We ran r²SCAN+rVV10 shifted to the HSE06 gap on C11H24N2O4 (P1) and found that its refractive index at 589 nm (at 32° from c) is 1.54, its refractive index at 589 nm (at 18° from b) is 1.59 and its refractive index at 589 nm (at 25° from a) is 1.64.
When RbLuPo2 (R-3m) is calculated with r²SCAN+rVV10 shifted to the HSE06 gap, the refractive index at 589 nm (across c) is 3.35 and the refractive index at 589 nm (along c) is 2.87.
When Rb₂HfMoN₄ (I-4) is calculated with r²SCAN shifted to the HSE06 gap, the refractive index at 589 nm (across c) is 2.52 and the refractive index at 589 nm (along c) is 2.51.
When C₂₆H₁₆N₆ (P-1) is calculated with r²SCAN+rVV10 shifted to the HSE06 gap, the refractive index at 589 nm (at 34° from b) is 1.56, the refractive index at 589 nm (at 36° from c) is 1.97 and the refractive index at 589 nm (at 43° from a) is 2.12.
We ran r²SCAN+rVV10 shifted to the HSE06 gap on Tl₃BSe₃ (P2₁/m) and found that its refractive index at 589 nm (at 29° from c) is 3.28, its refractive index at 589 nm (along b) is 3.84 and its refractive index at 589 nm (at 36° from a) is 3.94.
We ran r²SCAN shifted to the HSE06 gap on YZrO₃ (C2) and found that its refractive index at 589 nm (along b) is 2.42, its refractive index at 589 nm (at 14° from a) is 2.61 and its refractive index at 589 nm (at 58° from c) is 3.02.
When K₂MnPo₂ (Ibam) is calculated with r²SCAN+rVV10 shifted to the HSE06 gap, the refractive index at 589 nm (along a) is 2.52, the refractive index at 589 nm (along b) is 2.54 and the refractive index at 589 nm (along c) is 2.68.
We ran r²SCAN shifted to the HSE06 gap on La₃AgGeS₇ (P6₃) and found that its refractive index at 589 nm (across c) is 2.73 and its refractive index at 589 nm (along c) is 2.69.
When PaO₂F (P3m1) is calculated with r²SCAN shifted to the HSE06 gap, the refractive index at 589 nm (across c) is 2.01 and the refractive index at 589 nm (along c) is 2.20.
We ran r²SCAN+rVV10 shifted to the HSE06 gap on AlHBr₄ (C2/c) and found that its refractive index at 589 nm (along b) is 1.79, its refractive index at 589 nm (at 27° from c) is 1.81 and its refractive index at 589 nm (at 31° from a) is 2.01.
When Ca5(PO4)3Cl (P63/m) is measured, the refractive index is 1.668 (chlorapatite, hexagonal, at 589 nm, in the basal plane) and the refractive index is 1.6675 (chlorapatite, hexagonal, at 589 nm, along c, synthetic). We ran r²SCAN shifted to the HSE06 gap on Ca5(PO4)3Cl (P63/m) and found that its refractive index at 589 nm (across c) is 1.70 and its refractive index at 589 nm (along c) is 1.71.
When CoC₂N₄H₂ (Pnnm) is calculated with r²SCAN shifted to the HSE06 gap, the refractive index at 589 nm (along a) is 1.86, the refractive index at 589 nm (along b) is 2.07 and the refractive index at 589 nm (along c) is 1.66.
When C3H7MnNO6 (Pna21) is calculated with r²SCAN+U+rVV10 shifted to the HSE06 gap, the refractive index at 589 nm (along a) is 1.60, the refractive index at 589 nm (along b) is 1.61 and the refractive index at 589 nm (along c) is 1.61.
When Ba₂AlSbS₅ (Pnma) is calculated with r²SCAN+rVV10 shifted to the HSE06 gap, the refractive index at 589 nm (along a) is 2.41, the refractive index at 589 nm (along b) is 2.51 and the refractive index at 589 nm (along c) is 2.45.
We ran r²SCAN+rVV10 shifted to the HSE06 gap on K₃BiPu₂Se₆ (C2/m) and found that its refractive index at 589 nm (perpendicular to the ab plane) is 2.27, its refractive index at 589 nm (at 29° from b) is 2.48 and its refractive index at 589 nm (at 29° from a) is 2.52.
We ran r²SCAN shifted to the HSE06 gap on Ba₃In₄O₉ (R32) and found that its refractive index at 589 nm (across c) is 2.05 and its refractive index at 589 nm (along c) is 2.10.